Simulation summary

## C54 TiSi2 with Cl substituted on Ti sites at the (131) twin boundary, one solute atom per 0.73 nm², with a the shortest axis and c the longest
DFT-PBEsol results
remark: not checked against measurements; a lower, rearranged form isn't counted
Rice-Wang ΔW_sep per solute, no solute migration to a better surface site after cleavage (< 0 embrittling): -3.74 eV

## interstitial O2 in a-InGaZnO with In:Ga:Zn = 1:1:2, at a site beside a void where it rests at charge 0 as a triplet O2 molecule, with O bonded to no metal, and O bonded to Zn at 2.36 Å, Zn at 2.44 Å
DFT-HSE06 results
remark: a learned potential made the glass; not checked against measurements, and a related check on crystals missed; one site in one model
(2−/0) charge transition level below the CBM: 0.70 eV
(−/0) charge transition level below the CBM: 0.64 eV
(2−/−) charge transition level below the CBM: 0.76 eV

## gaseous TeH(OEt)⁺, doublet, cation of: ethoxohydridotellurium
ωB97X-D3(BJ) results
vibrational zero-point energy: 2.110 eV

## the gas-phase reaction Co(iPr-amd)2 → CoH(iPr-amd) + CH3CH(CH3)NC(CH3)NC(CH3)CH3, iPr-amd: N,N'-diisopropylacetamidinate
transition-state theory on PBE0-D3(BJ) with Lindemann falloff results
remark: the same calculation in ωB97M-V missed its lab check on main-group rates; the saddle lies below the separated products
log10 of the rate constant in s⁻¹ at 300 °C in 100 Pa of N2: -2.0

## Si(110) surface with each topmost Si atom bonded to one H atom, etch step (*Si)(*SiH)2SiH + H2O(g) + H2O(g) → (*Si)(*SiH)2Si(OH) + H2(g) + H2O(g) (H2O replacing H, with a second H2O as the proton's relay), 1.25 nm² cell
RPBE//r2SCAN+rVV10 results
remark: not checked against measurements
combined adsorption energy E_ads of both molecules in the pre-reaction complex (negative if favourable): -0.09 eV
ΔE (separated reactants → separated products): -0.37 eV
reaction energy ΔEr (free reactants to adsorbed products, desorption excluded): -0.41 eV
desorption energy E_des of both gas-phase products: 0.04 eV

## clean Ru(0001), reaction Hf(NEtMe)4 → C12H31HfN4* + H* (by C-H scission; Hf(NEtMe)4 = tetrakis(ethylmethylamido)hafnium) at a full inhibitor layer of butylphosphonic acid (bound by BuPO3H2 → PC4H10O3* + ½ H2; 5.7 per nm²), 1.57 nm² cell
r2SCAN+rVV10 results
remark: not checked against measurements; a structure isn't fully relaxed; a surface atom is drawn up, over an unknown barrier; from a constrained structure, not a true saddle; its electronic state is in doubt; the inhibitors move aside, over an unknown barrier; the reference layer relaxed to a lower form
ΔE‡ relative to the separated reactants: 8.22 eV
ΔE‡ (from the adsorbed state): 8.89 eV
inhibitor-induced shift in transition-state energy (inhibited minus uninhibited surface, each at its best site): 11.67 eV

## ZrO2 (amorphous), reaction Zr-O + H2O → Zr-OH + H-O of one molecule with one Zr-O bond, at one 1.99 Å bond picked for a low transition state, with the attacked Zr bonded to 6 O, and the leaving O to 2 Zr at an angle of 119° to the bond
r2SCAN+rVV10 results
remark: a learned potential made the glass; other bonds change too; the attacked bond doesn't fully break
ZPE correction to the reaction energy (from the gas-phase molecule and pristine glass): 0.12 eV

## CH3C on tetragonal MoSi2(112) with Si termination
rev-vdW-DF2 results
remark: this method missed its lab check
formation energy referenced to gas-phase CH4 and H2: 1.38 eV

## HfZrO4 (Pc), Al on Hf's site, polar orthorhombic phase, Hf and Zr in alternate (001) planes, charge +1, spin 1, about C1 symmetry, nucleus: Zr with 7 O at 2.04 to 2.29 Å, 3.8 Å from the atom with the most spin
DFT-HSE06 results
remark: a lower, rearranged state exists
⁹¹Zr quadrupole coupling constant CQ: -16.8 MHz
asymmetry parameter η: 0.70
integrated spin magnetization in the atom's Voronoi volume: -0.009 electrons
site-projected net spin of s character (PAW sphere): -0.001 electrons
integrated d spin density inside the atomic PAW sphere: -0.007 electrons

## amorphous Al2O3 with 7.2 OH per nm², tetrakis(dimethylamido)molybdenum adsorbed on a full inhibitor layer of bis(dimethylamino)dimethylsilane (bound by SiMe2(NMe2)2 + H* → SiC4H12N* + C2H7N; 1.8 per nm²), 1.11 nm² cell, gas at 10 Pa
transition-state theory on r2SCAN+rVV10 results
remark: not checked against measurements; one patch of a glass that a learned potential made; the slab has a lower form; with estimated vibrations
log10 θeq of the intact molecule at 250 °C, neglecting reactions: -9.7

## NbP (I41md), free-standing 0.5 nm thick (100) film, 3 atomic layers
DFT-r2SCAN results
remark: magnetic here, unlike the bulk, perhaps spuriously; functionals differ widely on its moments
max. site magnetic moment: 0.59 Bohr magnetons
minimum local magnetic moment (negative if antiparallel to the largest): -0.14 Bohr magnetons
sum of local magnetic moments per 12-atom cell: 0.92 Bohr magnetons

## [Li(O2CH)]⁻ → O2CH + Li⁻ (gas phase)
ωB97M-V//ωB97X-D3(BJ) results
remark: not checked against measurements; more diffuse functions might bind the anion more
ΔE of dissociation at 0 K: 4.96 eV

## gaseous TiCl(NMe2)2, name: chlorobis(dimethylamido)titanium
binary-encounter-Bethe (BEB) theory on Hartree-Fock orbitals with an ωB97M-V threshold results
remark: not checked against measurements; Hartree-Fock's electronic state may differ from DFT's
Maxwellian electron-impact ionization rate coefficient at Te = 2 eV: 7.9e-16 m³/s
Maxwellian electron-impact ionization rate coefficient at Te = 3 eV: 5e-15 m³/s
Maxwellian electron-impact ionization rate coefficient at Te = 5 eV: 3e-14 m³/s
Maxwellian electron-impact ionization rate coefficient at Te = 10 eV: 1.5e-13 m³/s

## the Σ13 (320)[001] symmetric tilt grain boundary in fluorite CoSi2
DFT-r2SCAN results
remark: may include another fault beside the boundary; a lower structure may exist; may depend on the cell's size
distance from the center of the largest interstitial hole to the nearest nucleus: 2.47 angstrom

## a-InGaZnO (In:Ga:Zn = 2:1:1), O atom (bonded to 3 In and 1 Ga; 3.96 Å from the defect) at interstitial H (charge -1; as H on metal; nearest metals Ga at 1.6 Å, In at 2.1 Å, Ga at 2.9 Å, Ga at 3.3 Å and Ga at 3.7 Å)
DFT-r2SCAN results
remark: such values missed their lab check; a learned potential made the glass; usually not the lowest form at this charge; includes a lasting rearrangement of the glass; the sign means little, as η is near 1
oxygen-17 quadrupolar coupling C_Q: -1.72 MHz
electric field gradient asymmetry parameter: 0.97

## CO adsorbed on bare hexagonal La2O3(0001), coverage 0.83 per nm², intact
r2SCAN+rVV10 results
min. d(C–La), adsorbate C to surface La: 2.92 angstrom
maximum change in C–O bond length upon adsorption: 0.000 angstrom

## monoclinic HfO2, S atom occupying an O lattice site, charge +3, spin 1/2, on the O site with 3 Hf at a mean 2.08 Å, about C1 symmetry
DD-PBE0 on HSE06 geometries results
remark: this charge is never the stable one
net unpaired spin on all hafnium atoms combined: 0.04 electrons
net unpaired spin on all oxygen atoms combined: 0.47 electrons
net unpaired spin on all sulfur atoms combined: 0.49 electrons

## Cu (Fm-3m), Pt migration by the vacancy mechanism, path: the lowest for long-range travel, on Cu's site, paired with a vacancy of Cu
DFT-r2SCAN results
remark: the same calculation in PBEsol missed its lab check
migration volume ΔVm = ∂Em/∂P: 0.8 Å³
strain derivative of the migration barrier for biaxial strain in the (111) plane (tensile positive), minimum over orientations: -28 meV/%
dE_m/dε for in-plane biaxial strain, (111) plane (ε > 0 in tension, max. over orientations): 6 meV/%
lowest (signed) strain coefficient of the migration energy among orientations, under uniaxial tension along [100]: -71 meV/%
(∂Em/∂ε)_max over orientations, uniaxial stress along [100], tension positive: 34 meV/%

## pristine RuAl(110), C atom (in C8H12Pt; bonded to H and 2 C, and to Ru of the surface; C-C 1.46 to 1.47 Å, C-surface Ru 2.33 Å) of reacted Pt(MeCp)Me3 (split into C8H12Pt (on Al and Ru), CH3 (on Al and Ru) and H (on Ru)), coverage 1.00 per nm²
PBEsol ΔSCF on r2SCAN+rVV10 geometries results
remark: not checked against measurements; other products may be lower
core-level C 1s binding-energy shift (relative to C bonded to H, 2 C and Pt in gaseous Pt(MeCp)Me3, 1.41, 1.43 and 2.33 Å from its heavy neighbours, after adding the adsorbate-free surface's work function): -1.74 eV

## C (Fd-3m), Fe at a substitutional site, neutral, 1e20 defects/cm³
r2SCAN + T-matrix and Boltzmann transport results
remark: this method missed its lab check
average inverse relaxation time for phonon-defect scattering at 4 THz (mass term only): 0.71 ns⁻¹
average inverse relaxation time for phonon-defect scattering at 6 THz (mass term only): 5.3 ns⁻¹
average inverse relaxation time for phonon-defect scattering at 8 THz (mass term only): 33 ns⁻¹
average inverse relaxation time for phonon-defect scattering at 12 THz (mass term only): 370 ns⁻¹
average inverse relaxation time for phonon-defect scattering at 16 THz (mass term only): 90 ns⁻¹
average inverse relaxation time for phonon-defect scattering at 24 THz (mass term only): 74 ns⁻¹

## dissociation of adsorbed AlH2(N(CH3)3) into adsorbed AlH2 and adsorbed N(CH3)3 on W(110)
rev-vdW-DF2 results
remark: this method puts whole depositions too far uphill
reaction energy for separately adsorbed reactants and products: 0.47 eV

## a-InGaZnO (In:Ga:Zn = 3:1:2), Zn atom (bonded to 4 O at 1.89 to 2.02 Å), defect-free, quenched sample 1
LAK on r2SCAN geometries results
remark: such values missed their lab check; a learned potential made the glass
zinc-67 quadrupolar coupling C_Q: 18.3 MHz

## OH-covered SiO2 (101) surface (α-cristobalite model) with 4.9 (Si-O)3Si-OH groups per nm², etch step (*CH2)2(*O)SiF + H2O(g) → (*CH2)(*O)SiF(OH) + *CH3 (H2O breaking the Si-C back bond; CH2 in place of two of the site's O neighbours), 1.63 nm² cell
transition-state theory on ωB97M-V//r2SCAN+rVV10 results
remark: r2SCAN+rVV10 missed its lab check on barriers
log10 of the rate per empty site in s⁻¹ for gas-phase reactant at 1 Torr crossing the barrier at 25 °C: -27.1
log10 of the rate per empty site in s⁻¹ for gas-phase reactant at 1 Torr crossing the barrier at 250 °C: -14.8
log10 of the rate per empty site in s⁻¹ for gas-phase reactant at 1 Torr crossing the barrier at 600 °C: -8.1
log10 k_ads→TS (s⁻¹) at 25 °C, adsorbed state as reactant: -24.6
log10 k_ads→TS (s⁻¹) at 250 °C, adsorbed state as reactant: -8.9
log10 k_ads→TS (s⁻¹) at 600 °C, adsorbed state as reactant: -0.5

## InGaZnO4 (P2/m), W–vacancy defect pair (W(In)–Va(Ga)), Ga and Zn ordered in rows, charge +1, spin 1/2, on the In site with 6 O at a mean 2.19 Å, about C1 symmetry, nucleus: Zn with 4 O at 1.95 to 2.00 Å, 1.96 Å from the atom with the most spin
DFT-HSE06 results
remark: not fully relaxed
⁶⁷Zn electric quadrupole coupling e²qQ/h: -8.33 MHz
asymmetry parameter η: 0.88
integrated spin magnetization in the atom's Voronoi volume: 0.009 electrons
site-projected net spin of s character (PAW sphere): -0.005 electrons
p-orbital spin population in the atom's PAW sphere: -0.005 electrons
integrated d spin density inside the atomic PAW sphere: 0.017 electrons

## elementary step CH3F* + * → CH3* + F* on θ-CuAl2(001) with Al termination
rev-vdW-DF2 results
remark: this method missed its lab check; a structure isn't fully relaxed
transition-state energy relative to the adsorbed reactant: 0.39 eV
ETS relative to the gas-phase reactant: 0.16 eV

## removal of one iodine atom from an isolated SnCl2I molecule to leave SnCl2
CCSD(T)//ωB97X-D3(BJ) results
remark: not checked against measurements
bond cleavage energy at 0 K: 0.68 eV

## zinc-blende SiGe (F-43m), Sb–vacancy defect pair (Sb(Si)–Va(Ge)), an ordered alloy, net spin 1 μB at charge 0 and 0 μB at charge -1
HISS results
remark: the same atoms are lower as another defect; may be a broken-symmetry spin state; it has rearranged away from the named sites; a lower electronic state was found; such values missed their lab check
ΔE_rel at q = 0, initial geometry q = -1: 0.66 eV
ΔE_rel at q = -1, initial geometry q = 0: 0.19 eV

## a-InGaZnO (In:Ga:Zn = 2:1:2), O atom (bonded to 1 In and 3 Zn; 3.93 Å from the defect) at interstitial H (charge +1; as a hydroxyl; nearest metals Zn at 2.5 Å, Zn at 2.5 Å, Zn at 2.5 Å, In at 2.6 Å and In at 2.7 Å)
DFT-r2SCAN results
remark: such values missed their lab check; a learned potential made the glass; the structure isn't a minimum in HSE06
oxygen-17 quadrupolar coupling C_Q: -2.72 MHz
electric field gradient asymmetry parameter: 0.06

## IrAl (Pm-3m), Ti atom occupying an Ir lattice site
DFT-PBEsol results
remark: not checked against measurements
formation energy relative to the most stable Ti site in the extreme Ir-rich limit, where a native defect has zero formation energy: 2.33 eV
formation energy relative to the most stable Ti site in the extreme Al-rich limit, where a native defect has zero formation energy: 2.00 eV
ΔEf relative to the most stable Ti site (midpoint chemical potentials): 2.17 eV

## H2 adsorbed on Rh(111) precovered with 13.9 H per nm², 1.01 nm² cell
r2SCAN+rVV10//rev-vdW-DF2 results
remark: the same calculation in rev-vdW-DF2 missed its lab check on clean surfaces; the slab's lower magnetic state isn't used
adsorption energy (negative values indicate binding): -0.38 eV

## Ti(NH)F2(a) → TiF2(a) + NH(a), TiN(100), N/Ti termination
r2SCAN+rVV10//rev-vdW-DF2 results
remark: this method puts whole depositions too far uphill
reaction energy for separately adsorbed reactants and products: 1.68 eV

## reaction AlCpI* → Al(Cp)* + I* on Al/Sc-terminated Al3Sc(111)
harmonic transition-state theory on optB88-vdW//rev-vdW-DF2 results
remark: the same calculation in rev-vdW-DF2 missed its lab check on barriers
log₁₀ of the forward rate constant kf (s⁻¹) at 200 °C: 12.2
log₁₀ of the forward rate constant kf (s⁻¹) at 300 °C: 12.2
log₁₀ of the forward rate constant kf (s⁻¹) at 400 °C: 12.2
log10 of the site-normalized backward rate constant in s⁻¹ at unit coverages, 300 °C: 10.9